Task: estimate the LAK result for Pb$_2$Si$_4$C$_5$Ge (#8) (remark: doubtful: it includes the strain energy of another functional's geometry).
Answer: energy of formation 0.58 eV per atom

Q: What does DFT-PBE give for lithium cyanamide (Li$_2$CN$_2$) (#139)?
A: The energy of formation is -0.73 eV per atom.

Q: What does PET-MAD-S 1.6 (machine-learned potential) give for GaHg (P213)?
A: The energy of formation is 0.19 eV per atom.

Task: estimate the PBE+D3(BJ) result for a 2D slab of BiSbTe$_3$ (#160) (1 layer thick).
Answer: energy of formation -0.08 eV per atom